Computed values

m-hafnia, technetium on the hafnium site, charge +2, spin 1/2, about C1 symmetry, nucleus: O with 1 Tc at 1.82 Å and 2 Hf at 2.24 to 2.25 Å, 1.82 Å from the atom with the most spin | r2SCAN on HSE06 geometries | quadrupolar coupling constant χ of oxygen-17: 4.89 MHz | N↑ − N↓ in the atom's Voronoi cell: 0.033 electrons